r²SCAN gives a neutral Ni vacancy in perovskite KNiF3 (Pm-3m) (40-atom cell) a total spin moment ms of the cell of 0.000 μ_B and a maximum local spin moment of 1.689 μ_B.

AM05 predicts that a C_N center (site 2 of 3) in trigonal GaAl₅N₆ (P31m, #157) (16.7% C) has a total spin moment ms of the cell of 0.984 μ_B and a maximum local spin moment of 0.484 μ_B.

PBEsol gives a Mn_Cr center in rhombohedral CrF₃ (R3̄c, #167) (1 in 8) a total spin moment ms of the cell of 25 μ_B and a maximum local spin moment of 3.890 μ_B.

PBEsol gives Al substituting for Fe in CdFe2O4 (I41/amd) (1 in 8) a total spin moment ms of the cell of 4.995 μ_B and a maximum local spin moment of 3.734 μ_B.

r2SCANh gives Ga substituting for Si (site 2 of 2) in α-Si3N4 (P31c) (1 in 12) (remark: doubtful) a total spin moment ms of the cell of 0.000 μ_B and a maximum local spin moment of 0.208 μ_B.

LDA predicts that a neutral W vacancy in 2H-WSe2 (P63/mmc) (under +0.5% of biaxial strain in the (0001) plane, 24-atom cell) (remark: doubtful: the moment doesn't fit the electron count, so bands are partly filled on this k-mesh) has a total spin moment ms of the cell of 0.653 μ_B and a maximum local spin moment of 0.117 μ_B.

PBE+D3(BJ) predicts that C substituting for N (site 1 of 3) in BaSi6N8 (Imm2) (12.5% C) has a total spin moment ms of the cell of 1 μ_B and a maximum local spin moment of 0.777 μ_B.

PBE predicts that a Ge_N center (next to 3 Ga and 3 Sc) in trigonal YScGaN₃ (P3m1, #156) (1 in 12) (remark: doubtful) has a total spin moment ms of the cell of 0.242 μ_B and a maximum local spin moment of 0.041 μ_B.

PBE+D3(BJ) predicts that a Se_Cl center in beta-ZrNCl (1 in 8) has a total spin moment ms of the cell of 0.967 μ_B and a maximum local spin moment of 0.299 μ_B.

PBE predicts that a neutral V_Si center in hexagonal SiO₂ (P6₃22, #182) (36-atom cell) has a total spin moment ms of the cell of 4 μ_B and a maximum local spin moment of 0.719 μ_B.

PBEsol predicts that a Zn_Co center in B20 CoSi (1 in 16) (remark: doubtful) has a total spin moment ms of the cell of 0.006 μ_B and a maximum local spin moment of 0.001 μ_B.

LAK gives a neutral Nᵢ center in rhombohedral MgGeN₂ (R3m, #160) (28-atom cell) a total spin moment ms of the cell of 1 μ_B and a maximum local spin moment of 0.318 μ_B.

PBEsol gives a neutral Mg vacancy (site 2 of 2) in Mg2CdZn2O5 (Cm) (30-atom cell) a total spin moment ms of the cell of 2 μ_B and a maximum local spin moment of 0.262 μ_B.

LDA gives a neutral V_Cu center (4-fold site) in monoclinic Cu₃In₂AlO₆ (C2/m, #12) (36-atom cell) (remark: doubtful) a total spin moment ms of the cell of 0.000 μ_B and a maximum local spin moment of 0.000 μ_B.